Task: estimate the LAK on r2SCAN geometries result for a Zn atom (bonded to 3 O; to 4 O without the defect; 2.54 Å from the defect) at an O vacancy holding one H (charge +1; as H on metal; the missing O was bonded to 1 In, 1 Ga and 2 Zn; nearest metals Ga at 1.9 Å, Zn at 2.4 Å, Zn at 2.5 Å, In at 2.8 Å and Ga at 3.3 Å) in InGaZnO4 (amorphous, quench rate = 270 K/ps) (remark: such values missed their lab check; a learned potential made the glass).
Answer: ⁶⁷Zn NQCC (C_Q) 56.2 MHz